Computed values

Formula & Symmetry & System & Method & Remark & Result \\
\hline
WNiP2 & P63/mmc & - & DFT-r2SCAN & - & √⟨u_c²⟩ of W at 298 K 0.047 Å; u$_{rms}$,⊥c(W, 298 K) 0.057 Å; √⟨u_c²⟩ of Ni at 298 K 0.062 Å; u$_{rms}$,⊥c(Ni, 298 K) 0.074 Å; √⟨u_c²⟩ of P at 298 K 0.066 Å; u$_{rms}$,⊥c(P, 298 K) 0.058 Å \\
BaSe$_{3}$ & P$\bar{4}$2$_{1}$m, tetragonal & - & r²SCAN+rVV10 & - & constant-volume specific heat capacity at 298 K 0.258 J/(g K) \\
Zn4Se3S & R3m & - & DFT-r2SCAN & - & average linear thermal expansion coefficient at 300 K 7.8 ppm/K; average linear CTE (300–1000 K) 8.3 ppm/K; full-QHA average linear expansion coefficient α at 300 K 8.0 ppm/K; mode-averaged Grüneisen parameter ⟨γ⟩ at T = 300 K 0.88; rate of pressure rise with temperature at constant volume at 300 K 1.6 MPa/K; relative volume increase due to zero-point motion 0.44 % of volume \\
RuAsTe & P2$_{1}$/c, monoclinic & hole carriers & r²SCAN with spin–orbit coupling & The undoped crystal's own electrons and holes change the coefficient by 10 μV/K or more up to 10¹⁹ per cm³ at 900 K, and the second set's often at heavier doping and lower temperature too. Those values hang on the gap, and on giving electrons and holes the same relaxation time. r2SCAN usually makes a gap too narrow. HSE06 gives these bands a gap of 1.60 eV & Seebeck coefficient at 600 K and a carrier concentration of 1e+18 cm⁻³ 733 μV K⁻¹; Seebeck coefficient at 600 K and a carrier concentration of 1e+19 cm⁻³ 536 μV K⁻¹; Seebeck coefficient at 600 K and a carrier concentration of 1e+20 cm⁻³ 344 μV K⁻¹; Seebeck coefficient at 600 K and a carrier concentration of 1e+21 cm⁻³ 175 μV K⁻¹ \\